When Li₄Fe₃CoAs₄ (space group P4̄2m, #111) (start: r²SCAN) is calculated with G₀W₀@r2SCAN, the G_0W_0(r²SCAN) QP spectral weight Z at the Fermi energy is 0.59, the G0W0/r2SCAN relative band narrowing at EF is 6 % and the r2SCAN+G0W0 occupied QP bandwidth is 6.43 eV.